Simulation summary

Compound  Space group  System  Theory  Remark  Step dipole moment per period (positive if it lowers the work function) [D]
nickel  No. 225  open step along [11-2] on the (111) surface, vicinal model: unreconstructed (354), single-height steps, terrace width = 9.8 Å  r2SCAN+rVV10 on rescaled PBEsol geometries  such dipoles came out smaller than the few measured ones  0.311
cobalt metal  No. 194  step along [-12-10] (that of faces tilted towards (0001)) on the (10-11) surface, (20-23) vicinal slab, no reconstruction, step height 1 layer, terrace width 10.0 Å, short first interlayer spacing on the terrace, second-lowest-energy step-edge termination (PBEsol), minimum coordination number 7 at Co  LDA on rescaled PBEsol geometries  such dipoles came out smaller than the few measured ones  0.122